Simulation summary

compound, symmetry, case, method, remark, result
Al5N3As2, No. 160, on the lattice of Ga5N3As2, GGA-PBEsol, -, DOS near EF (about ±0.2 eV) 0.153 states/eV per atom
ordered PbZnSe1.5Te0.5, No. 5, -, LDA, doubtful: it includes the strain energy of another functional's geometry, ΔHf -0.35 eV/atom
GeMn2F6, No. 162, -, HSE, -, highest spin moment of any atom 4.645 μ_B
Ti2Pd4Ni2B, No. 139, -, BEEF-vdW, -, ΔHf -0.31 eV/atom
In2NbVO8, No. 3, on the lattice of In2TaNbO8, LDA, -, calculated E_gap 2.01 eV
LiC2O2, No. 12, -, evGW0@r2SCAN, -, calculated Eg (direct) 5.987 eV
ordered InAs0.25Sb0.75, No. 7, -, AM05, doubtful: it includes the strain energy of another functional's geometry, ΔE relative to the I-42m configuration 1.737 meV/atom
ordered Mg0.5Cd0.25Zn0.25S, No. 156, P3m1 order with 10% unlike pairs, PET-OMAD-S (machine-learned potential), -, "E − E(P3m1 order, 20% unlike pairs) -0.140 meV/atom"